We ran LDA on Al4PAs3 (space group Pc) and found that its mh* (harmonic average over directions) is 0.252 m₀.